When a N-for-C substitution (N(C)) in Ti2C [R-3m] (1 in 12) is calculated with PBEsol (remark: doubtful: it relaxed to a cell whose proportions differ from the given one's by over 8%), the substitution energy is -2.1 eV. We ran HSE12s on the (100) surface of Ta3Pd [Cmmm] (5.2 Å film) and found that its work function is 3.8 eV. When a Ru-for-Fe substitution (Ru(Fe)) in Sr3CaFe4O12 [P4/mmm] (1 in 8) is calculated with r2SCAN+rVV10 (remark: doubtful), the net spin moment of the cell is 31.27 μB. When the (001) surface of FrSnTe3 [P-1] (7.1 Å film) is calculated with MS0, the ionization energy is 3.6 eV. We ran PET-OMAD-S (machine-learned potential) on K2LiGaP2 [Ibam] and found that its shear modulus (Hill average) is 20.92 GPa, its Young's modulus (Hill average) is 50.17 GPa, its highest zone-centre vibration of the computed cell is 361.1 cm⁻¹, its Poisson's ratio (Hill average) is 0.199, its longitudinal speed of sound in a polycrystal is 4.587 km/s and its transverse speed of sound in a polycrystal is 2.812 km/s. We ran PBEsol on HfTa5Ir10 [P2/m] and found that its density of states within about 0.4 eV of the Fermi level is 0.602 states/eV per atom and its energy of mixing from Hf3Ir5 and Ta3Ir5 in the Pbam structure is 16.77 meV/atom. We ran SOGGA on the (10-10) surface of LaScNi2Ga2 [P-3m1] (7.4 Å film) (remark: doubtful: the cells may differ in a second way, such as a distortion that only some of them made, so their differences needn't come from the stated change) and found that its density of states within about 0.2 eV of the Fermi level is 0.645 states/eV per atom. We ran r2SCAN on the (101) surface of Zr2N2O [I4/mmm] (3.8 Å film) and found that its ionization energy is 5.3 eV. When tetragonal Ba2YTaO6 is calculated with PBEsol, the elastic constant C44 is 39.33 GPa, the Poisson's ratio (Hill average) is 0.307, the longitudinal speed of sound in a polycrystal is 5.693 km/s, the transverse speed of sound in a polycrystal is 3.006 km/s and the elastic Debye temperature is 407.4 K. We ran HISS on C3NH5Br [P-1] and found that its computed smallest direct gap is 5.424 eV and its hole mass (harmonic mean over directions) is 2.304 m_e. When ZrTi2Ir [Ama2] is calculated with r2SCAN, the formation energy is -0.5 eV per atom. We ran GFN1-xTB (tight binding) on W4Se7S [Cm] (remark: doubtful: it includes the strain energy of another functional's geometry) and found that its energy of mixing from WSe2 and WS2 in the P63/mmc structure is -5.457 meV/atom.